When tetragonal CdO2Pb (space group P4/nmm) is calculated with WC, the calculated E_gap is 1.1 eV.
When Sr2AlNbO6 (space group P4/mmm) is calculated with PBE, the calculated lowest direct bandgap is 1.183 eV.
We ran PBE on hexagonal ordered Sn1.5Ge1.5N4 (space group P-6) (+1% isotropic strain within the (0001) plane) and found that its cell length a is 8.597 Å, its lattice parameter c is 3.268 Å, its mass density is 5.447 g/cm^3, its nearest-neighbor distance averaged over all atoms is 1.919 Å, its shortest bond length from Sn to its first coordination sphere is 2.023 Å and its maximum first-shell Sn–neighbour separation r_max is 2.101 Å.
We ran MACE-MPA-0 (machine-learned potential) on Co3Cu3Sb2 (space group P-4m2) (remark: without LO-TO splitting) and found that its ω_max(Γ) is 199 cm-1.